Simulation summary

| Compound | System | Functional | Remark | Energy relative to the polar Pca21 phase [meV per formula unit] |
|---|---|---|---|---|
| tetragonal (P42/nmc) Hf0.75Zr0.25O2 with uncompensated vacancies on 4.69% of the O sites | stress-free, one quasi-random Hf24Zr8O61 cell | HSE06 on r2SCAN+rVV10 geometries | the same calculation in r2SCAN+rVV10 missed its lab check | 52.7 |